Simulation summary

ωB97X-D3(BJ) predicts that the gas-phase ligand exchange Ru(CH3)Cp(CO)2 + AlCl3 → Ru(CH3)Cl(CO)2 + AlCpCl2 has a reacting Ru-C bond length in reactant 1 of 2.25 Å, a Mayer bond index for the Ru-C bond that reacts in the first reactant of 1.84, a net charge on the Ru atom in reactant 1 by Hirshfeld partitioning of 0.33 e, an Al–Cl bond length (reacting bond, second reactant) of 2.07 Å, a Mayer bond index for the Al-Cl bond that reacts in the second reactant of 1.27 and a Hirshfeld charge on Al in the second reactant of 0.54 e. ωB97X-D3(BJ) predicts that the product complex of the gas-phase protolysis Ru(CH3)Cp(CO)2 + HCl → Ru(CH3)Cl(CO)2 + CpH (singlet) has a r_Ru–C (bond cleaved in the reaction) of 2.31 Å, a Mayer bond order of the Ru–C bond broken in the reaction of 0.81, a r_H–Cl (bond cleaved in the reaction) of 5.49 Å, a Mayer bond order of the H–Cl bond broken in the reaction of 0.00, a Ru–Cl separation for the bond created by the reaction of 2.41 Å and a MBO of the Ru–Cl bond that forms in the reaction of 0.72. ωB97X-D3(BJ) predicts that the transition state of the gas-phase reaction RuCp2 + Si(OCH3)(OSiH3)3 → Ru(CH3O)Cp + Si(OSiH3)3(cyclo[CHCHCHCHCH]) (singlet path, step 2 of 2; second reactant: a molecular model of a methoxy group; surface modeled: silica) (remark: another of the model's groups binds in the highest saddle, which may lie too low) has a r_Ru–C (bond cleaved in the reaction) of 2.42 Å, a Mayer bond order of the Ru–C bond broken in the reaction of 0.30, a r_Si–O (bond cleaved in the reaction) of 1.82 Å, a Mayer bond order of the Si–O bond broken in the reaction of 0.76, a Ru–O separation for the bond created by the reaction of 2.12 Å and a MBO of the Ru–O bond that forms in the reaction of 0.33.